Calculated properties

Pb6CdS7 in I4/mmm, +1% biaxial strain in the (001) plane; r²SCAN; relative change in the (001) interplanar spacing: -0.248 %
cubic Cu$_{3}$In$_{8}$Ir in Pm$\bar{3}$m, under 1.5 GPa; mTASK (remark: doubtful); N(E) within ~0.4 eV of E$_{F}$: 0.359 states/eV per atom